DFT results

We ran optPBE-vdW on Ge3O6Sn (R3) and found that its energy of formation is -1.6 eV per atom.
We ran RPA@r2SCAN on IrLi2Mg (I4/mmm) (remark: doubtful: it includes the strain energy of another functional's geometry) and found that its energy of formation is -0.1 eV per atom.
When Zr2Ru3CoSi2Ge (Amm2) is calculated with SCAN (remark: doubtful: it includes the strain energy of another functional's geometry), the energy of formation is -0.6 eV per atom.
When KAlZr2O6 (Pmmm) is calculated with DFT (PBEsol), the energy of formation is -2.9 eV per atom.
We ran DFT (PBEsol) on Cs2H6MnNa (P-3m1) and found that its energy of formation is -0.2 eV per atom.
We ran RPA@r2SCAN on Cr2V2W (R-3m) and found that its energy of formation is 0.0 eV per atom.
We ran SevenNet-l3i5 (machine-learned potential) on Ag2Br6Te (R-3) (R-3 chemical order, 33% hetero-pairs) (remark: doubtful: it includes the strain energy of another functional's geometry) and found that its energy of formation is -0.3 eV per atom.
When Bi4CaCs4Mg2Sr (Ama2) is calculated with DFT (PBEsol), the energy of formation is -0.6 eV per atom.
When AsBi3Se2Te4 (Imm2) is calculated with DFT (PBEsol), the energy of formation is 0.0 eV per atom.
When Co4GeNi4Si3 (Pm) is calculated with DFT (PBEsol), the energy of formation is -0.5 eV per atom.
We ran r2SCAN meta-GGA on SnHg5S6 (P2/m) (remark: doubtful) and found that its energy of formation is -0.2 eV per atom.
When Pt3S4Se4Sn (P3m1) is calculated with SCAN (remark: doubtful: it includes the strain energy of another functional's geometry), the energy of formation is -0.5 eV per atom.